{"compound": "SrAg2NpBr8", "space_group": "P-1", "method": "r2SCAN+rVV10", "effective mass of electrons at an angle of 7° to the crystallographic c axis [m_e]": 8.6, "electron effective mass m_e* at 19° to [1−10] [m_e]": 21, "electron effective mass m_e* at 16° to [110] [m_e]": 43}
{"compound": "MgMn6GaGe5", "space_group": "Cm", "method": "DFT-r2SCAN", "density of states at the Fermi level [per eV per atom]": 0.33}
{"compound": "Mg2Cu3Ge", "space_group": "P63/mmc", "method": "DFT-r2SCAN", "remark": "metallic, and in good metals electrons carry most of the heat", "ratio of bulk modulus to shear modulus": 1.63, "longitudinal sound velocity v_L [km s⁻¹]": 5.62, "transverse elastic wave velocity v_t [km s⁻¹]": 3.26, "mean acoustic wave velocity [km s⁻¹]": 3.62, "Debye temperature T_D [K]": 442, "minimum phonon thermal conductivity [W/m-K]": 1.1}
{"compound": "La2RhCuAu", "space_group": "P21/m", "method": "DFT-r2SCAN", "real part of the relative permittivity at 633 nm": 1.1, "dielectric loss factor ε″ at 633 nm wavelength": 20}
{"compound": "BaGe", "space_group": "Cmcm", "method": "DFT-r2SCAN", "intensity reflection coefficient at 450 nm [%]": 44, "intensity reflection coefficient at 550 nm [%]": 40, "intensity reflection coefficient at 633 nm [%]": 40, "intensity reflection coefficient at 650 nm [%]": 40}
{"compound": "Mn2CrTi3(PO4)6", "space_group": "R3", "method": "r2SCAN+U", "splitting between the top valence band and the next same-spin band [eV]": 1.92, "absolute VBM↑–VBM↓ separation [eV]": 2.00}
{"compound": "PbLu2Se4", "space_group": "Pnma", "method": "r2SCAN+SOC", "spin splitting of the valence band [meV]": 0.00, "k-linear spin-splitting coefficient of the valence band [eV Å]": 0.00, "conduction-band spin splitting [meV]": 0.00, "spin-splitting parameter α of the conduction band [eV Å]": 0.00}
{"compound": "CaGeBr4", "space_group": "C2/m", "method": "r2SCAN+rVV10", "V_zz(Ca) [×10²¹ V/m²]": 0.71, "EFG asymmetry parameter η at the Ca site": 0.28, "unsigned quadrupole coupling constant (QCC) of Ca [MHz]": 0.705, "maximum calcium nuclear quadrupole resonance (NQR) frequency [MHz]": 0.150, "V_zz(Ge) [×10²¹ V/m²]": 0.81, "EFG asymmetry parameter η at the Ge site": 0.43}
{"compound": "Mo2Cr", "space_group": "P-3m1", "method": "DFT-r2SCAN", "unsigned quadrupole coupling constant (QCC) of Cr [MHz]": 0.793, "maximum chromium nuclear quadrupole resonance (NQR) frequency [MHz]": 0.396}
{"compound": "Ca2SiS4", "space_group": "Ama2", "method": "DFT-r2SCAN", "elastic stiffness constant C11 [GPa]": 63.8, "elastic stiffness constant C12 [GPa]": 23.5, "elastic stiffness constant C13 [GPa]": 37.6, "elastic stiffness constant C22 [GPa]": 67.8, "elastic stiffness constant C23 [GPa]": 18.7, "elastic stiffness constant C33 [GPa]": 92.5}
{"compound": "PdCu2Ga2", "space_group": "C2/m", "method": "DFT-r2SCAN", "mean atoms-in-molecules (AIM) charge on Pd [e]": -0.59, "mean atoms-in-molecules (AIM) charge on Cu [e]": -0.04, "mean atoms-in-molecules (AIM) charge on Ga [e]": 0.33}
{"compound": "CsMnCl3·2H2O", "space_group": "Pcca", "method": "r2SCAN+U", "average QTAIM atomic volume of Cs [Å3]": 37.7, "average QTAIM atomic volume of Mn [Å3]": 11.0, "average QTAIM atomic volume of O [Å3]": 18.7, "average QTAIM atomic volume of H [Å3]": 2.1, "average QTAIM atomic volume of Cl [Å3]": 31.8}